- SiH4 on O-precovered Ir(111) (quarter monolayer, fcc hollows, 2×2 periodicity), adsorbed as the whole molecule, 0.98 per square nanometre: r²SCAN+rVV10 (remark: at best metastable, as a reacted form is lower in r2SCAN+rVV10) shortest nonbonded distance from Si of the adsorbed species to Ir of the substrate surface 3.85 Å, largest Δr(Si–H) upon adsorption 0.004 Å